Simulation summary

compound  system  method  remark  result
amorphous Ga-Zn oxide (Ga:Zn = 5:1)  O atom (bonded to 2 Ga and 1 Zn; 3.71 Å from the defect) at an O vacancy (charge 0; the missing O was bonded to 3 Ga; nearest metals Ga at 1.5 Å, Ga at 1.6 Å, Ga at 2.2 Å, Ga at 3.1 Å and Zn at 3.5 Å)  HSE06 on r2SCAN geometries  such values missed their lab check; a learned potential made the glass; the sign means little, as η is near 1  quadrupole coupling C_Q of ¹⁷O 5.39 MHz
a-In–Ga–Zn–O with cation ratio In:Ga:Zn = 1:4:1  O atom (bonded to 1 In, 1 Ga and 1 Zn; to 1 In and 2 Ga without the defect; 3.16 Å from the defect) at interstitial H (charge -1; as a hydroxyl; nearest metals In at 2.4 Å, Ga at 2.5 Å, Ga at 2.7 Å, In at 2.8 Å and In at 2.8 Å)  r²SCAN  such values missed their lab check; a learned potential made the glass; metals trap two of the electrons, and in HSE06 such forms are almost never as stable as charge +1; includes a lasting rearrangement of the glass  quadrupole coupling C_Q of ¹⁷O 5.70 MHz; field-gradient asymmetry η 0.21
a-In–Ga–Zn–O with cation ratio In:Ga:Zn = 5:1:6  O atom (neighbours Zn at 1.91 Å (which has 4 O), Zn at 1.93 Å (4 O), In at 2.11 Å (4 O); 2.7 Å from the defect) at interstitial H (charge -1; as H on metal; nearest metals Zn at 1.7 Å, In at 1.9 Å, Zn at 2.2 Å, Zn at 3.3 Å and In at 3.5 Å)  LAK on r2SCAN geometries  such values missed their lab check; a learned potential made the glass; usually not the lowest form at this charge  quadrupole coupling C_Q of ¹⁷O 4.10 MHz; field-gradient asymmetry η 0.33
amorphous indium gallium oxide with an atomic In:Ga ratio of 2:1  O atom (bonded to 4 In at 2.06 to 2.43 Å), melt-quench model no. 4, without defects  r²SCAN  such values missed their lab check; a learned potential made the glass  quadrupole coupling C_Q of ¹⁷O -4.26 MHz; field-gradient asymmetry η 0.23
amorphous In-Zn oxide (In:Zn = 1:1)  O atom (bonded to 2 In and 2 Zn; 3.84 Å from the defect) (the lower in coupling of 2 such) at an O vacancy holding two H (charge +2; as one H on metal and a hydroxyl; the missing O was bonded to 3 In; nearest metals In at 1.9 Å, In at 2.3 Å, In at 2.7 Å, Zn at 3.3 Å and Zn at 3.4 Å)  HSE06 on r2SCAN geometries  such values missed their lab check; a learned potential made the glass; includes a lasting rearrangement of the glass  quadrupole coupling C_Q of ¹⁷O -1.46 MHz
amorphous indium gallium oxide with an atomic In:Ga ratio of 1:2  O atom (bonded to 2 In and 1 Ga at 1.85 to 2.09 Å), melt-quench model no. 7, without defects  HSE06 on r2SCAN geometries  such values missed their lab check; a learned potential made the glass  quadrupole coupling C_Q of ¹⁷O 5.24 MHz
amorphous indium gallium oxide with an atomic In:Ga ratio of 3:1  O atom (neighbours Ga at 1.88 Å (which has 4 O), In at 2.09 Å (5 O), In at 2.15 Å (5 O); 2.45 Å from the defect) at an O vacancy holding one H (charge +1; as H on metal; the missing O was bonded to 3 In and 1 Ga; nearest metals Ga at 1.8 Å, In at 2.2 Å, In at 2.3 Å, In at 2.8 Å and Ga at 3.4 Å)  r²SCAN  such values missed their lab check; a learned potential made the glass  quadrupole coupling C_Q of ¹⁷O 5.79 MHz; field-gradient asymmetry η 0.40
a-In–Ga–Zn–O with cation ratio In:Ga:Zn = 1:3:6  O atom (bonded to 1 Ga and 2 Zn; 2.72 Å from the defect) at interstitial H (charge -1; as H on metal; nearest metals Zn at 1.6 Å, Zn at 1.8 Å, Ga at 2.5 Å, Zn at 3.1 Å and Zn at 3.3 Å)  LAK on r2SCAN geometries  such values missed their lab check; a learned potential made the glass; usually not the lowest form at this charge  quadrupole coupling C_Q of ¹⁷O 4.96 MHz
a-In–Ga–Zn–O with cation ratio In:Ga:Zn = 2:1:2  O atom (bonded to 1 In and 3 Zn at 1.91 to 2.32 Å), melt-quench model no. 7, without defects  HSE06 on r2SCAN geometries  such values missed their lab check; a learned potential made the glass  quadrupole coupling C_Q of ¹⁷O 1.02 MHz
amorphous indium zinc oxide with an atomic In:Zn ratio of 2:1  O atom (bonded to 3 In and 1 Zn; to 2 In and 2 Zn without the defect; 2.19 Å from the defect) at an O vacancy (charge +2; the missing O was bonded to 2 In and 2 Zn; nearest metals Zn at 2.0 Å, In at 2.2 Å, Zn at 2.3 Å, In at 2.4 Å and In at 3.6 Å)  HSE06 on r2SCAN geometries  such values missed their lab check; a learned potential made the glass; includes a lasting rearrangement of the glass  quadrupole coupling C_Q of ¹⁷O -3.32 MHz
a-In–Ga–Zn–O with cation ratio In:Ga:Zn = 3:1:1  O atom (bonded to 3 In; 3.17 Å from the defect) at interstitial H (charge -1; as a hydroxyl; nearest metals Zn at 2.5 Å, Ga at 2.7 Å, In at 2.7 Å, Zn at 2.7 Å and In at 2.9 Å)  r²SCAN  such values missed their lab check; a learned potential made the glass; it may ionize in a larger cell; metals trap two of the electrons, and in HSE06 such forms are almost never as stable as charge +1  quadrupole coupling C_Q of ¹⁷O 5.64 MHz; field-gradient asymmetry η 0.82
amorphous gallium zinc oxide with an atomic Ga:Zn ratio of 1:5  O atom (bonded to 1 Ga and 3 Zn at 1.82 to 2.07 Å), melt-quench model no. 5, without defects  HSE06 on r2SCAN geometries  such values missed their lab check; a learned potential made the glass  quadrupole coupling C_Q of ¹⁷O -3.05 MHz
amorphous indium zinc oxide with an atomic In:Zn ratio of 1:5  O atom (bonded to 1 In and 3 Zn; 3.10 Å from the defect) at an O vacancy (charge +2; the missing O was bonded to 4 Zn; nearest metals Zn at 1.9 Å, Zn at 2.0 Å, Zn at 2.1 Å, Zn at 2.9 Å and Zn at 3.3 Å)  LAK on r2SCAN geometries  such values missed their lab check; a learned potential made the glass  quadrupole coupling C_Q of ¹⁷O 1.04 MHz
amorphous gallium zinc oxide with an atomic Ga:Zn ratio of 2:1  O atom (bonded to 2 Ga and 1 Zn; 2.55 Å from the defect) at an O vacancy with one H 2.3 Å away (charge -1; as H on metal; the missing O was bonded to 2 Ga and 1 Zn; the metals nearest to the vacant site are Zn at 1.2 Å, Ga at 1.7 Å, Ga at 2.5 Å, Ga at 3.0 Å and Ga at 3.1 Å)  HSE06 on r2SCAN geometries  such values missed their lab check; a learned potential made the glass; metals trap two of the electrons  quadrupole coupling C_Q of ¹⁷O 5.38 MHz
a-In–Ga–Zn–O with cation ratio In:Ga:Zn = 2:3:1  O atom (bonded to 3 In and 1 Zn; to 2 In and 1 Ga without the defect; 2.79 Å from the defect) at interstitial H (charge -1; as a hydroxyl; nearest metals In at 2.6 Å, Ga at 2.6 Å, In at 2.7 Å, Ga at 2.8 Å and In at 2.8 Å)  r²SCAN  such values missed their lab check; a learned potential made the glass; metals trap two of the electrons, and in HSE06 such forms are almost never as stable as charge +1; includes a lasting rearrangement of the glass  quadrupole coupling C_Q of ¹⁷O -3.54 MHz; field-gradient asymmetry η 0.21
a-In–Ga–Zn–O with cation ratio In:Ga:Zn = 4:1:1  O atom (bonded to 4 In; 3.76 Å from the defect) at an O vacancy (charge 0; the missing O was bonded to 3 In; nearest metals In at 1.7 Å, In at 2.1 Å, In at 2.5 Å, In at 3.1 Å and In at 3.1 Å)  HSE06 on r2SCAN geometries  such values missed their lab check; a learned potential made the glass; it may ionize in a larger cell  quadrupole coupling C_Q of ¹⁷O -2.83 MHz